First-principles data

formula	symmetry	system	functional	remark	isotropic ⁶⁹Ga hyperfine coupling a [MHz]	axial ⁶⁹Ga hyperfine coupling b (A∥ = a + 2b) [MHz]
β-gallium(III) oxide	C2/m	substitutional As impurity at the O site (As(O)), charge 0, spin 1/2, on the O site with 3 Ga at a mean 1.91 Å, about Cs symmetry, nucleus: Ga with 3 O at 1.83 to 1.84 Å and 1 As at 2.26 Å, 2.26 Å from the atom with the most spin	r²SCAN on HSE06 geometries	this charge is never the stable one; the isotropic part lacks core polarization; in a test radical the isotropic part was over 25% off the all-electron value	-61.6	3.59
wurtzite gallium nitride	P63mc	vacancy on the Ga sublattice neighboring a substitutional Si impurity at the Ga site (V(Ga)–Si(Ga)), charge -1, spin 1/2, about C1 symmetry, nucleus: Ga with 4 N at 1.92 to 1.96 Å, 1.92 Å from the atom with the most spin, the higher in isotropic coupling's size of 2 such	hybrid DFT (HSE06)	the isotropic part lacks core polarization	-102	1.10
IGZO	P2/m	substitutional Si impurity at the Ga site neighboring a substitutional N impurity at the O site (Si(Ga)–N(O)), Ga and Zn ordered in rows, charge +1, spin 1/2, on the O site with 2 Ga and 2 Zn at a mean 2.03 Å, about C1 symmetry, nucleus: Ga with 4 O at 1.86 to 2.15 Å and 1 N at 1.99 Å, 1.99 Å from the atom with the most spin	hybrid DFT (HSE06)	the isotropic part lacks core polarization	-101	-1.58
zinc-blende gallium phosphide	-	vacancy on the P sublattice neighboring a vacancy on the Ga sublattice (V(P)–V(Ga)), charge -1, spin 1/2, about Cs symmetry, nucleus: Ga with 4 P at 2.36 to 2.38 Å, 3.73 Å from the atom with the most spin, mean of 2 alike	r²SCAN on HSE06 geometries	this charge is never the stable one; the isotropic part lacks core polarization; in a test radical the isotropic part was over 25% off the all-electron value	40.4	2.18
zinc-blende GaAs	F-43m	vacancy of Ga, charge -1, spin 1, about C3v symmetry, nucleus: Ga with 4 As at 2.46 to 2.48 Å, 2.46 Å from the atom with the most spin, mean of 6 alike	DD-PBE0 on HSE06 geometries	probably depends on the cell's size; the isotropic part lacks core polarization	-4.65	3.62